| Compound | Space group | Functional | Result |
|---|---|---|---|
| LiBaP | P63/mmc | PBEsol, with HSE06's band energies | μ(m*_DOS/m0)^(3/2) for electrons 69 cm2/V·s; μe ∥ c in a uniaxial crystal 45 cm2/V·s; conduction-band valley factor 4.6 |
| Sc2O2S | P63/mmc | PBEsol, with HSE06's band energies | μ(m*_DOS/m0)^(3/2) for electrons 97 cm2/V·s; μ(m*_DOS/m0)^(3/2) for holes 53 cm2/V·s; μp in the basal plane of a uniaxial (tetragonal, trigonal or hexagonal) crystal 43 cm2/V·s; μe ∥ c in a uniaxial crystal 54 cm2/V·s; ambipolar charge-carrier mobility (μ_amb) 42.5 cm2/V·s |
| Ba2PCl | R-3m | PBEsol, with HSE06's band energies | μ(m*_DOS/m0)^(3/2) for electrons 41 cm2/V·s; μe ∥ c in a uniaxial crystal 32 cm2/V·s |
| chalcopyrite-type BeSiP2 | - | PBEsol, with HSE06's band energies | μ(m*_DOS/m0)^(3/2) for electrons 430 cm2/V·s; μe ∥ c in a uniaxial crystal 530 cm2/V·s |
| AgAl3As2Se2 | P-4m2 | PBEsol, with HSE06's band energies | μ(m*_DOS/m0)^(3/2) for electrons 60 cm2/V·s; μ(m*_DOS/m0)^(3/2) for holes 42 cm2/V·s; μp in the basal plane of a uniaxial (tetragonal, trigonal or hexagonal) crystal 58 cm2/V·s; μe ∥ c in a uniaxial crystal 820 cm2/V·s; ambipolar charge-carrier mobility (μ_amb) 102 cm2/V·s |
| AgMg2AlTe4 | I-42m | PBEsol, with HSE06's band energies | μ(m*_DOS/m0)^(3/2) for electrons 44 cm2/V·s; μe ∥ c in a uniaxial crystal 620 cm2/V·s |
| SrAs2O6 | P-31m | PBEsol, with HSE06's band energies | μ(m*_DOS/m0)^(3/2) for electrons 20 cm2/V·s; c-axis electron mobility 46 cm2/V·s |
| Cs3AgSe2 | R-3c | PBEsol, with HSE06's band energies | μ(m*_DOS/m0)^(3/2) for electrons 10 cm2/V·s; μe ∥ c in a uniaxial crystal 54 cm2/V·s |
| BaCu2O2 | I41/amd | PBEsol, with HSE06's band energies | μ(m*_DOS/m0)^(3/2) for electrons 16 cm2/V·s; μ(m*_DOS/m0)^(3/2) for holes 17 cm2/V·s; μp in the basal plane of a uniaxial (tetragonal, trigonal or hexagonal) crystal 3 cm2/V·s; μe ∥ c in a uniaxial crystal 40 cm2/V·s; ambipolar charge-carrier mobility (μ_amb) 11.7 cm2/V·s |
| BaZnOTe | P63mc | PBEsol, with HSE06's band energies | μ(m*_DOS/m0)^(3/2) for electrons 22 cm2/V·s; μ(m*_DOS/m0)^(3/2) for holes 24 cm2/V·s; μp in the basal plane of a uniaxial (tetragonal, trigonal or hexagonal) crystal 69 cm2/V·s; μe ∥ c in a uniaxial crystal 99 cm2/V·s; ambipolar charge-carrier mobility (μ_amb) 75.8 cm2/V·s |
| CdZnSe2 | P-4m2 | PBEsol, with HSE06's band energies | μ(m*_DOS/m0)^(3/2) for electrons 35 cm2/V·s; μ(m*_DOS/m0)^(3/2) for holes 28 cm2/V·s; μp in the basal plane of a uniaxial (tetragonal, trigonal or hexagonal) crystal 72 cm2/V·s; μe ∥ c in a uniaxial crystal 800 cm2/V·s; ambipolar charge-carrier mobility (μ_amb) 120 cm2/V·s |
| Ag2WSe4 | I-42m | PBEsol, with HSE06's band energies | μ(m*_DOS/m0)^(3/2) for electrons 95 cm2/V·s; μe ∥ c in a uniaxial crystal 60 cm2/V·s |
| chalcopyrite MgSnAs2 | - | PBEsol, with HSE06's band energies | μ(m*_DOS/m0)^(3/2) for electrons 110 cm2/V·s; c-axis electron mobility 3600 cm2/V·s |
| ZnAl2GeN4 | I-42m | PBEsol, with HSE06's band energies | μ(m*_DOS/m0)^(3/2) for electrons 140 cm2/V·s; μe ∥ c in a uniaxial crystal 790 cm2/V·s |
| MgCdSe2 | P-4m2 | PBEsol, with HSE06's band energies | μ(m*_DOS/m0)^(3/2) for electrons 26 cm2/V·s; μe ∥ c in a uniaxial crystal 360 cm2/V·s |
| NaTbSe2 | R-3m | PBEsol, with HSE06's band energies | μ(m*_DOS/m0)^(3/2) for electrons 58 cm2/V·s; c-axis electron mobility 34 cm2/V·s |
| Ag2GaAlS4 | I-4 | PBEsol, with HSE06's band energies | μ(m*_DOS/m0)^(3/2) for electrons 37 cm2/V·s; μe ∥ c in a uniaxial crystal 370 cm2/V·s |
| chalcopyrite AgGaS2 | - | PBEsol, with HSE06's band energies | μ(m*_DOS/m0)^(3/2) for electrons 41 cm2/V·s; μe ∥ c in a uniaxial crystal 500 cm2/V·s |
| RaHo2PdO5 | P4/mbm | PBEsol, with HSE06's band energies | μ(m*_DOS/m0)^(3/2) for electrons 31 cm2/V·s; μe ∥ c in a uniaxial crystal 3 cm2/V·s |
| Mg2CdZnS4 | I-42m | PBEsol, with HSE06's band energies | μ(m*_DOS/m0)^(3/2) for electrons 30 cm2/V·s; μe ∥ c in a uniaxial crystal 250 cm2/V·s |
| K3DySb2O6 | P-3m1 | PBEsol, with HSE06's band energies | μ(m*_DOS/m0)^(3/2) for electrons 25 cm2/V·s; μe ∥ c in a uniaxial crystal 17 cm2/V·s |
| Ga3AlP4 | I-42m | PBEsol, with HSE06's band energies | μ(m*_DOS/m0)^(3/2) for electrons 410 cm2/V·s; μe ∥ c in a uniaxial crystal 310 cm2/V·s |
| CdZnS2 | P-4m2 | PBEsol, with HSE06's band energies | μ(m*_DOS/m0)^(3/2) for electrons 32 cm2/V·s; μe ∥ c in a uniaxial crystal 390 cm2/V·s |
| BaSm2PtO5 | P4/mbm | PBEsol, with HSE06's band energies | μ(m*_DOS/m0)^(3/2) for electrons 33 cm2/V·s; μe ∥ c in a uniaxial crystal 26 cm2/V·s |